First-principles data

Zn2P2S7 (space group C2), at 600 K; r2SCAN; cubic-to-harmonic force ratio in percent at classical thermal displacements: 23; four-phonon percentage of the total scattering rate of heat-carrying phonons: 18; percentage of lattice thermal conductivity from wave-like tunnelling: 7
InGaAl2O6 (space group C2/c), holes; HSE06 with spin–orbit coupling; thermopower at 600 K for a doping level of 1e+18 cm⁻³: 723 uV/K; thermopower at 600 K for a doping level of 1e+19 cm⁻³: 525 uV/K; thermopower at 600 K for a doping level of 1e+20 cm⁻³: 328 uV/K; thermopower at 600 K for a doping level of 1e+21 cm⁻³: 140 uV/K
elpasolite Rb2NaBiF6, hole carriers; r2SCAN with spin–orbit coupling (remark: The holes are so heavy that they may hop rather than move in bands, which the calculation assumes); thermopower at 900 K for a doping level of 1e+18 cm⁻³: 839 uV/K; thermopower at 900 K for a doping level of 1e+19 cm⁻³: 640 uV/K; thermopower at 900 K for a doping level of 1e+20 cm⁻³: 441 uV/K; thermopower at 900 K for a doping level of 1e+21 cm⁻³: 238 uV/K
Ca3Lu4O9 (space group R3); r2SCAN; static dielectric constant κ: 15.9
BeZnGe2As4 (space group I-42m); r2SCAN; mean vibrational wavenumber of the Be sublattice: 487 cm^-1; mean vibrational wavenumber of the Zn sublattice: 162 cm^-1; mean vibrational wavenumber of the Ge sublattice: 190 cm^-1; mean vibrational wavenumber of the As sublattice: 182 cm^-1
T′-La2PdO4 (space group No. 139); r2SCAN; ΔE_f: -2.82 eV per atom
Zn3MnSe4 (space group P-43m); r2SCAN; isochoric specific heat capacity (298 K): 0.334 J/(g K)
BaMnF5 (space group No. 19); r2SCAN+U; RMS atomic displacement (Ba, a axis, 298 K): 0.114 angstrom; Ba rms displacement from equilibrium along b, ⟨u_b²⟩^(1/2), at 298 K: 0.104 angstrom; root mean square atomic displacement (Ba, ∥ c, 298 K): 0.097 angstrom; RMS atomic displacement (Mn, a axis, 298 K): 0.102 angstrom; Mn rms displacement from equilibrium along b, ⟨u_b²⟩^(1/2), at 298 K: 0.093 angstrom; root mean square atomic displacement (Mn, ∥ c, 298 K): 0.086 angstrom
Ba2AgCuS2F2 (space group No. 115), hole carriers; r2SCAN with spin–orbit coupling; thermopower at 900 K for a doping level of 1e+18 cm⁻³: 746 uV/K; thermopower at 900 K for a doping level of 1e+19 cm⁻³: 548 uV/K; thermopower at 900 K for a doping level of 1e+20 cm⁻³: 350 uV/K; thermopower at 900 K for a doping level of 1e+21 cm⁻³: 155 uV/K
Ag2SiSe3 (space group No. 9), hole carriers; HSE06 with spin–orbit coupling; thermopower at 300 K for a doping level of 1e+18 cm⁻³: 651 uV/K; thermopower at 300 K for a doping level of 1e+19 cm⁻³: 453 uV/K; thermopower at 300 K for a doping level of 1e+20 cm⁻³: 262 uV/K; thermopower at 300 K for a doping level of 1e+21 cm⁻³: 91 uV/K
MnScO3 (space group No. 14), 300 K; r2SCAN+U; cubic-to-harmonic force ratio in percent at classical thermal displacements: 15; four-phonon percentage of the total scattering rate of heat-carrying phonons: 18; percentage of lattice thermal conductivity from wave-like tunnelling: 32
La3CuO2S3 (space group No. 62); r2SCAN; Frohlich constant for electrons: 2.24; polaron binding energy E_pol (electron): 94 meV; polaronic electron mass: 2.1 m_e; hole polaron coupling constant (Froehlich alpha): 1.86; stabilisation energy of the hole polaron: 77 meV; h⁺ polaron eff. mass: 1.2 m_e
La4Bi2O9 (space group P1); r2SCAN; average on-site force constant of La: 200 N/m; average on-site force constant of Bi: 237 N/m; average on-site force constant of O: 125 N/m
hexagonal La2O3 (space group P-3m1), holes; HSE06 with spin–orbit coupling; thermopower at 900 K for a doping level of 1e+18 cm⁻³: 879 uV/K; thermopower at 900 K for a doping level of 1e+19 cm⁻³: 681 uV/K; thermopower at 900 K for a doping level of 1e+20 cm⁻³: 483 uV/K; thermopower at 900 K for a doping level of 1e+21 cm⁻³: 285 uV/K
ZnWN2 (space group No. 194); r2SCAN; nearest-neighbour W–N distance: 2.12 angstrom; nearest-neighbour Zn–N distance: 2.18 angstrom
CuC8H16S4Br (space group I4); r2SCAN+rVV10 (remark: has imaginary modes); largest imaginary phonon frequency: -62 cm^-1; max. phonon frequency: 3100 cm^-1
Li4FeSbO6 (space group No. 5), 300 K; r2SCAN+U; median MFP of heat-carrying phonons: 19 nm; median group speed of heat-conducting phonon modes: 4.3 km/s; median lifetime of the phonons responsible for heat conduction: 4.2 ps
DyAl3(BO3)4 (space group R32); r2SCAN (remark: signs depend on the cell's orientation); ionic part of the EO coefficient r11: -0.67 pm/V; ionic part of the EO coefficient r41: -0.12 pm/V
EuTaO4 (space group No. 15), 300 K; r2SCAN; lattice thermal conductivity along the a axis: 6.3 W m-1 K-1; κ_L along b: 4.5 W m-1 K-1; lattice thermal conductivity along the c axis: 6.4 W m-1 K-1
Y3O4Br (space group No. 63), 600 K; r2SCAN; phonon frequency below which 50% of the heat is carried: 93 cm^-1; phonon frequency below which 90% of the heat is carried: 311 cm^-1
InGeSe3 (space group No. 162); r2SCAN+rVV10 (remark: without LO-TO splitting); highest Γ-point phonon frequency: 324 cm^-1
Ba3NbF10 (space group No. 63); r2SCAN (remark: without LO-TO splitting); highest Γ-point phonon frequency: 546 cm^-1
YAlSi (space group No. 63), hole carriers; r2SCAN with spin–orbit coupling (remark: The undoped crystal's own electrons and holes change the coefficient by 10 μV/K or more up to 10²¹ per cm³ at 300 K, up to 10²¹ at 600 K and up to 10²¹ at 900 K, and the second set's often at heavier doping and lower temperature too. Those values hang on the overlap, and on giving electrons and holes the same relaxation time. r2SCAN can close a real gap); thermopower at 600 K for a doping level of 1e+18 cm⁻³: 7 uV/K; thermopower at 600 K for a doping level of 1e+19 cm⁻³: 7 uV/K; thermopower at 600 K for a doping level of 1e+20 cm⁻³: 7 uV/K; thermopower at 600 K for a doping level of 1e+21 cm⁻³: 6 uV/K
K2NiF4-type Ca2SiO4 (space group I4/mmm), electrons; HSE06 with spin–orbit coupling; thermopower at 300 K for a doping level of 1e+18 cm⁻³: -429 uV/K; thermopower at 300 K for a doping level of 1e+19 cm⁻³: -236 uV/K; thermopower at 300 K for a doping level of 1e+20 cm⁻³: -81 uV/K
MgTa3Ru4 (space group No. 139); r2SCAN; superconducting gap Δ: 0.094 meV; relative variation of the superconducting energy gap Δ: 110 %; London length λ_L: 69 nm; coherence length ξ: 580 nm; electronic specific heat coefficient γ including electron-phonon enhancement: 13 mJ/(K² mol of formula units); N_↑(E_F) + N_↓(E_F): 0.49 per eV per atom
K2MnNb6Cl18 (space group No. 148); r2SCAN+U; root mean square atomic displacement (Cl, ∥ c, 298 K): 0.118 angstrom; rms vibrational amplitude of chlorine in a direction perpendicular to c at 298 K: 0.118 angstrom
AcBr3 (space group P63/m), at 300 K; r2SCAN+rVV10; lattice thermal conductivity along the a axis: 1.3 W m-1 K-1; κ_L along b: 1.3 W m-1 K-1; lattice thermal conductivity along the c axis: 2.3 W m-1 K-1
Bi3InTe6 (space group No. 160); r2SCAN+rVV10 and r2SCAN; largest longitudinal component of the piezoelectric stress tensor in any direction: 3.04 C/m²; magnitude of the hydrostatic piezoelectric coefficient d_h: 8.0 pC/N; piezoelectric voltage constant g_33 maximized over crystal orientation: 152 mV m/N; max. thickness-mode k²: 21.9 %; maximum thickness-shear electromechanical coupling coefficient k²: 39.2 %; max. e31,f (clamped film): 4.72 C/m²
T′-Pr2CuO4 (space group No. 139); r2SCAN; root mean square atomic displacement (Pr, ∥ c, 298 K): 0.071 angstrom; rms vibrational amplitude of praseodymium in a direction perpendicular to c at 298 K: 0.067 angstrom; root mean square atomic displacement (Cu, ∥ c, 298 K): 0.080 angstrom; rms vibrational amplitude of copper in a direction perpendicular to c at 298 K: 0.062 angstrom; root mean square atomic displacement (O, ∥ c, 298 K): 0.096 angstrom; rms vibrational amplitude of oxygen in a direction perpendicular to c at 298 K: 0.076 angstrom
HfZrTiNi2Pd2As4 (space group Pm); r2SCAN with spin–orbit coupling (remark: The undoped crystal's own electrons and holes change the coefficient by 10 μV/K or more up to 10²⁰ per cm³ at 300 K, up to 10²¹ at 600 K and up to 10²¹ at 900 K, and the second set's often at heavier doping and lower temperature too. Those values, of which some even have their sign reversed, hang on the overlap, and on giving electrons and holes the same relaxation time. r2SCAN can close a real gap. HSE06 gives these bands no gap); S (undoped, 300 K): 0 uV/K; S (undoped, 600 K): -4 uV/K; S (undoped, 900 K): -6 uV/K
LiSr2NH2 (space group No. 62), 300 K; r2SCAN; phonon thermal conductivity in the a direction inside one 100 nm grain: 2.4 W m-1 K-1; lattice thermal conductivity along the b axis within a single 100 nm grain: 5.0 W m-1 K-1; intragrain lattice thermal conductivity along c for a grain size of 100 nm: 1.1 W m-1 K-1
Cs3Ac3ThSe8 (space group No. 166); r2SCAN+rVV10; root mean square atomic displacement (Cs, ∥ c, 298 K): 0.125 angstrom; rms vibrational amplitude of cesium in a direction perpendicular to c at 298 K: 0.170 angstrom; root mean square atomic displacement (Ac, ∥ c, 298 K): 0.130 angstrom; rms vibrational amplitude of actinium in a direction perpendicular to c at 298 K: 0.094 angstrom; root mean square atomic displacement (Th, ∥ c, 298 K): 0.115 angstrom; rms vibrational amplitude of thorium in a direction perpendicular to c at 298 K: 0.090 angstrom